With Monte Carlo on r2SCAN's valleys, we obtain for NaLaCd2Te2S2 (R-3m) (bands: r2scan, direction: fastest, kelvin: 300, field: 100, length: 50) a maximum drift velocity of electrons of 0.48 10⁷ cm/s, a field at which electrons reach 90% of their maximum velocity of 170 kV/cm, a fall of the electrons' velocity between the field of its maximum and twice that field of 17 %, a drift velocity of electrons at 100 kV/cm of 0.38 10⁷ cm/s, a mean energy of electrons at 100 kV/cm of 0.129 eV and a mean velocity of electrons over their first 50 nm at 100 kV/cm of 0.43 10⁷ cm/s.

Calculations on HgSiO3 (I-4) with r2SCAN0 yield a calculated least direct gap of 6.19 eV, a density of 4.71 g/cm³ and an energy above competing phases of 68 meV/atom.

Calculations on CuPt2O3 (Cccm) with r2SCAN+rVV10 yield a formation energy of -0.62 eV/atom.

Calculations on 2H-cuprous chromite (temperature: 300, grain: 100) with r2SCAN+U yield a share of the heat-carrying phonons' scattering that is by four-phonon collisions at 300 K by the Boltzmann equation in r2SCAN+U of 12.8 % and a free path beyond which half of the heat is carried at 300 K by the Boltzmann equation in r2SCAN+U of 121.8 nm.

Calculations on chromium monophosphide (P-6m2) (spin-orbit: if heavy) with r2SCAN yield a resistivity at 300 K of a square wire 8 nm wide in r2SCAN, with any correction for spin-orbit coupling of 32.3 μΩ cm.

Calculations on Cs2Cu7Nb3Te12 (Imm2) (temperature: 300, bands: hse06, carriers: electrons, doping: 19) with strained cells' stresses (r2SCAN) yield a longitudinal modulus, as AMSET was given it of 32 GPa.

Calculations on NaCaI3 (R-3) with r2SCAN yield a formation energy of -1.70 eV/atom.

Calculations on AcAlS3 (Pnma) with r2SCAN yield a formation energy of -1.89 eV/atom.

Calculations on Y2Cu2O5 (Pnma) with r2SCAN+U yield a calculated band gap of 1.24 eV.

With r2SCAN, we obtain for strontium aluminate (C2) a static dielectric constant of 10.6.

With r2SCAN+rVV10, we obtain for Rb2HgZn2GeTe6 (C2/c) a formation energy of -0.59 eV/atom.

With r2SCAN, we obtain for Mg4Ni6Ge2AsO16 (C2/m) (remark: the magnetic order is undecided) a net magnetic moment of 0.00 μB/atom.

With phonons alone in r2SCAN, at 300 K, we obtain for Y4NiRh2Pd (R-3m) (spin-orbit: if heavy) a phonon-limited resistivity at 300 K in r2SCAN, with any correction for spin-orbit coupling of 8.88 μΩ cm and a mean free path of electrons at 300 K in r2SCAN, with any correction for spin-orbit coupling of 13.2 nm.

Calculations on the (001) surface of Li3PS4 (I-42m) with r2SCAN yield a surface energy of 0.38 J/m2.

With HSE06, we obtain for Cu3Ag3Sn4Si6P12 (R3m) a net magnetic moment of 0.00 μB/atom.

With HSE06, we obtain for monoclinic WO2 (P21/c) a density of 10.86 g/cm³ and an energy above competing phases of 29 meV/atom. Experiment gives it a density of 10.8 g/cm³ (monoclinic, 298 K).

With strained cells' levels (r2SCAN, without spin-orbit coupling), we obtain for germanium diiodide (P6_3/mmc) (temperature: 600, bands: hse06, carriers: electrons, doping: 19) an electrons' deformation potential of 2.7 eV.

With r2SCAN+U, we obtain for chromium orthovanadate (C2/m) a bulk modulus of 160 GPa. In experiments on CrVO4 (CrVO4-type, Cmcm), the bulk modulus is 63 GPa.

With r2SCAN, we obtain for Nb2ON2F (P-1) a density of 6.23 g/cm³, an energy above competing phases of 23 meV/atom, a cohesive energy of 6.38 eV/atom and a states at Fermi level of 0.29 per eV per atom.

Calculations on VF2 (Pbcn) with HSE06 yield a formation energy of -3.22 eV/atom.

With HSE06, we obtain for InWO4 (Cmmm) (remark: without scattering by spins) a lattice thermal conductivity along a at 300 K by the Boltzmann equation in HSE06 of 20.06 W/(m K), a lattice thermal conductivity along b at 300 K by the Boltzmann equation in HSE06 of 14.77 W/(m K), a lattice thermal conductivity along c at 300 K by the Boltzmann equation in HSE06 of 36.11 W/(m K), a mean lattice thermal conductivity with one isotope of each element at 300 K by the Boltzmann equation in HSE06 of 23.76 W/(m K) and a lattice thermal conductivity in its best direction at 300 K by the Boltzmann equation in HSE06 of 36.11 W/(m K).

With r2SCAN, we obtain for ordered In1.5Ga0.5O3 (R3) (temperature: 300, carriers: electrons, doping: 19) a ratio of the best axis's peak power factor with electrons at 300 K by AMSET to the worst axis's at that doping of 1.0, a peak figure of merit with electrons at 300 K for an assumed lattice of 0.10, an electrons' deformation potential of 6.8 eV, an electronic permittivity, as AMSET was given it of 4.4, a static permittivity, as AMSET was given it of 13.1 and a polar phonon's effective energy of 69 meV.

With HSE06, we obtain for ScSbTe3 (Fddd) a volume of 32.8 Å³/atom.

Calculations on V2CO (R-3m) with HSE06 yield a calculated band gap of 0.07 eV.

With HSE06, we obtain for K3Na3Ni4O8 (P1) (temperature: 300) (remark: without scattering by spins) a lattice thermal conductivity in its best direction at 300 K by the Boltzmann equation in HSE06 of 3.01 W/(m K), a mean lattice thermal conductivity with one isotope of each element at 300 K by the Boltzmann equation in HSE06 of 1.85 W/(m K), a lattice thermal conductivity along a at 300 K by the Boltzmann equation in HSE06 of 0.97 W/(m K), a lattice thermal conductivity along b at 300 K by the Boltzmann equation in HSE06 of 1.07 W/(m K) and a lattice thermal conductivity along c at 300 K by the Boltzmann equation in HSE06 of 3.01 W/(m K).

Calculations on Cu(BF4)F (C2/m) with HSE06, on the structure from r2SCAN+U+rVV10, of the electrons alone, at long wavelengths yield a birefringence of 0.067 and a refractive index of 1.390.

Calculations on Ir4Si (Cmmm) with r2SCAN yield a formation energy of -0.13 eV/atom.

Calculations on NaLi2Sn (Fm-3m) with r2SCAN yield a formation energy of -0.34 eV/atom.

With r2SCAN, we obtain for potassium metavanadate (Pma2) a density of 2.80 g/cm³, an energy above competing phases of 35 meV/atom and a cohesive energy of 5.32 eV/atom. Experimentally, KVO3 (orthorhombic, Pbcm) has a density of 2.848 g/cm³ (calculated from measured cell, X-ray density).

Calculations on Ta4GeC3(10-10) surface (P6_3/mmc) with r2SCAN+rVV10 yield a surface energy of 2.47 J/m2.

Calculations on Pd3BH (R3c) with anisotropic Eliashberg theory in r2SCAN yield a superconducting temperature by anisotropic Eliashberg theory in r2SCAN of 0.5 K.

Calculations on K2NaTlZn6O8 (P1) with r2SCAN yield a density of 5.34 g/cm³ and an energy above competing phases of 47 meV/atom.